Within r2SCAN+rVV10 shifted to the HSE06 gap, Rb2Co3Se4 (space group Fmmm) is found to have a computed energy difference ΔE (absorption onset minus band gap) of 0.45 eV, an E$_{onset}$ (direct absorption, α = 10/μm) of 2.78 eV, a direct optical absorption coefficient α at λ = 589 nm of 0.00 per μm and an ideal solar cell efficiency η (thickness L = 0.5 μm, direct absorption) of 10.7 %.
Y$_{3}$CuGeSe$_{7}$ (space group P6$_{3}$) was studied in r2SCAN shifted to the HSE06 gap, where its computed energy difference ΔE (absorption onset minus band gap) equals 0.31 eV, its E$_{onset}$ (direct absorption, α = 10/μm) equals 2.98 eV, its direct optical absorption coefficient α at λ = 589 nm equals 0.0074 per μm and its ideal solar cell efficiency η (thickness L = 0.5 μm, direct absorption) equals 13.1 %.
Within r2SCAN shifted to the HSE06 gap, BeSe (space group P6$_{3}$/mmc) is found to have a computed energy difference ΔE (absorption onset minus band gap) of 2.61 eV, an E$_{onset}$ (direct absorption, α = 10/μm) of 3.72 eV, a direct optical absorption coefficient α at λ = 589 nm of 0.00 per μm and an ideal solar cell efficiency η (thickness L = 0.5 μm, direct absorption) of 0.1 %.
monoclinic BaCoTe2O8 (space group No. 12) was studied in r2SCAN+U shifted to the HSE06 gap, where its computed energy difference ΔE (absorption onset minus band gap) equals 0.69 eV, its E$_{onset}$ (direct absorption, α = 10/μm) equals 3.97 eV, its direct optical absorption coefficient α at λ = 589 nm equals 0.00 per μm and its ideal solar cell efficiency η (thickness L = 0.5 μm, direct absorption) equals 3.6 %.
ErPS (space group Pnma) was studied in r2SCAN shifted to the HSE06 gap (remark: 4f levels left out), where its computed energy difference ΔE (absorption onset minus band gap) equals 0.01 eV, its E$_{onset}$ (direct absorption, α = 10/μm) equals 2.34 eV, its direct optical absorption coefficient α at λ = 589 nm equals 6.6 per μm and its ideal solar cell efficiency η (thickness L = 0.5 μm, direct absorption) equals 17.9 %.
Within r2SCAN+rVV10 shifted to the HSE06 gap, Ag$_{4}$TiSe$_{4}$ (space group I-42m) is found to have a computed energy difference ΔE (absorption onset minus band gap) of 0.47 eV, an E$_{onset}$ (direct absorption, α = 10/μm) of 2.64 eV, a direct optical absorption coefficient α at λ = 589 nm of 0.00 per μm and an ideal solar cell efficiency η (thickness L = 0.5 μm, direct absorption) of 11.0 %.
C$_{15}$H$_{9}$BF$_{2}$O$_{3}$ (space group P-1) was studied in r2SCAN+rVV10 shifted to the HSE06 gap, where its computed energy difference ΔE (absorption onset minus band gap) equals 0.34 eV, its E$_{onset}$ (direct absorption, α = 10/μm) equals 2.93 eV, its direct optical absorption coefficient α at λ = 589 nm equals 0.00 per μm and its ideal solar cell efficiency η (thickness L = 0.5 μm, direct absorption) equals 5.7 %.
Within r2SCAN+rVV10 shifted to the HSE06 gap, ThPoO (space group P4/nmm) is found to have a computed energy difference ΔE (absorption onset minus band gap) of 0.20 eV, an E$_{onset}$ (direct absorption, α = 10/μm) of 2.32 eV, a direct optical absorption coefficient α at λ = 589 nm of 8.3 per μm and an ideal solar cell efficiency η (thickness L = 0.5 μm, direct absorption) of 26.9 %.
KLi$_{2}$Bi$_{3}$S$_{6}$ (space group C2/m) was studied in r2SCAN shifted to the HSE06 gap+SOC, where its computed energy difference ΔE (absorption onset minus band gap) equals 0.33 eV, its E$_{onset}$ (direct absorption, α = 10/μm) equals 2.28 eV, its direct optical absorption coefficient α at λ = 589 nm equals 4.9 per μm and its ideal solar cell efficiency η (thickness L = 0.5 μm, direct absorption) equals 22.0 %.
RbPaV$_{2}$O$_{7}$ (space group P4/mmm) was studied in r2SCAN shifted to the HSE06 gap, where its computed energy difference ΔE (absorption onset minus band gap) equals 0.32 eV, its E$_{onset}$ (direct absorption, α = 10/μm) equals 2.63 eV, its direct optical absorption coefficient α at λ = 589 nm equals 0.00 per μm and its ideal solar cell efficiency η (thickness L = 0.5 μm, direct absorption) equals 12.3 %.
Within r2SCAN shifted to the HSE06 gap, Ca$_{2}$Ag$_{3}$RuO$_{6}$ (space group C2/m) is found to have a computed energy difference ΔE (absorption onset minus band gap) of 0.07 eV, an E$_{onset}$ (direct absorption, α = 10/μm) of 2.59 eV, a direct optical absorption coefficient α at λ = 589 nm of 1.6 per μm and an ideal solar cell efficiency η (thickness L = 0.5 μm, direct absorption) of 20.8 %.
rhombohedral Na4Er3TmSe8 (space group No. 166) was studied in r2SCAN+rVV10 shifted to the HSE06 gap (remark: 4f levels left out), where its computed energy difference ΔE (absorption onset minus band gap) equals 1.01 eV, its E$_{onset}$ (direct absorption, α = 10/μm) equals 3.75 eV, its direct optical absorption coefficient α at λ = 589 nm equals 0.00 per μm and its ideal solar cell efficiency η (thickness L = 0.5 μm, direct absorption) equals 0.5 %.
Within r2SCAN shifted to the HSE06 gap, Ca$_{3}$Ag$_{2}$Si$_{4}$O$_{14}$ (space group C2/c) is found to have a computed energy difference ΔE (absorption onset minus band gap) of 0.20 eV, an E$_{onset}$ (direct absorption, α = 10/μm) of 3.47 eV, a direct optical absorption coefficient α at λ = 589 nm of 0.00 per μm and an ideal solar cell efficiency η (thickness L = 0.5 μm, direct absorption) of 8.8 %.
Within r2SCAN+rVV10 shifted to the HSE06 gap, Na$_{3}$BaSr$_{2}$As$_{2}$P (space group Amm2) is found to have a computed energy difference ΔE (absorption onset minus band gap) of 0.04 eV, an E$_{onset}$ (direct absorption, α = 10/μm) of 2.32 eV, a direct optical absorption coefficient α at λ = 589 nm of 4.1 per μm and an ideal solar cell efficiency η (thickness L = 0.5 μm, direct absorption) of 26.0 %.
Within r2SCAN+rVV10 shifted to the HSE06 gap, Na$_{3}$Ag$_{3}$Sb$_{2}$ (space group R-3m) is found to have a computed energy difference ΔE (absorption onset minus band gap) of 0.32 eV, an E$_{onset}$ (direct absorption, α = 10/μm) of 1.36 eV, a direct optical absorption coefficient α at λ = 589 nm of 52 per μm and an ideal solar cell efficiency η (thickness L = 0.5 μm, direct absorption) of 17.0 %.
Within r2SCAN+U shifted to the HSE06 gap, Ni$_{2}$P$_{3}$O$_{10}$ (space group P2$_{1}$/m) is found to have a computed energy difference ΔE (absorption onset minus band gap) of 0.04 eV, an E$_{onset}$ (direct absorption, α = 10/μm) of 1.23 eV, a direct optical absorption coefficient α at λ = 589 nm of 15 per μm and an ideal solar cell efficiency η (thickness L = 0.5 μm, direct absorption) of 31.8 %.